[LDA] cubic LiHfIrSn in F-43m: heat of formation = -0.79 eV per atom
[HSE06] cubic IrPdCuGa in F-43m: heat of formation = -0.43 eV per atom
[optB88-vdW] orthorhombic InGaAlSb3 in C222_1 (remark: doubtful: it includes the strain energy of another functional's geometry): heat of formation = -0.15 eV per atom
[PBEsol] Au2CdSiTe4 in I-4: heat of formation = -0.07 eV per atom
[SOGGA] trigonal SnSbAsO6 in P312: heat of formation = -1.38 eV per atom
[RPA@r2SCAN] rhombohedral In2ZrN2 in R-3m: heat of formation = -0.61 eV per atom
[LDA] triclinic ZnScAlSSe3 in P1: heat of formation = -1.08 eV per atom
[PET-OMat-S (machine-learned potential)] monoclinic In2AlGaN3As in Cm: heat of formation = -0.19 eV per atom
[optB88-vdW] hexagonal ScAuO2 in P6_3/mmc: heat of formation = -2.53 eV per atom
[HSE06] tetragonal SrZnPd2Ga in I-4m2: heat of formation = -0.69 eV per atom
[HSE06] rhombohedral Cd3PbSe4 in R3m: heat of formation = -0.66 eV per atom
[PBEsol] monoclinic BiGaO3 in Cm: heat of formation = -1.58 eV per atom